First-principles data

## Si2GeC (P-4m2)
DFT (PBE) results
remark: doubtful: the cell and its end members may not have kept one structure
alloy formation enthalpy from the F-43m parent compounds SiGe and SiC: 427.3 meV per atom